Simulation summary

## rhombohedral CdPbSTe (R3m)
r²SCAN results
lattice constant a: 4.253 Å
lattice constant c: 20.81 Å

## rhombohedral NaBiF4 (sodium bismuth tetrafluoride) (R-3m), Zn(Bi), 1 out of 4
r²SCAN results
lattice constant a: 4.001 Å
lattice constant c: 18.10 Å
mean distance from the doped site to its 8 nearest neighbours: 2.295 Å
change in volume per atom: -5.888 %

## monoclinic Sc2TaNbO8 (P2)
GGA-PBE results
lattice constant a: 4.837 Å
lattice constant b: 5.750 Å
lattice constant c: 5.137 Å
density: 5.717 g/cm³
mean distance to the nearest neighbour: 1.959 Å
β of the conventional cell: 91.19 °

## TiHf2C2N (I4mm)
GGA-PBEsol results
lattice constant a: 3.169 Å
lattice constant c: 13.49 Å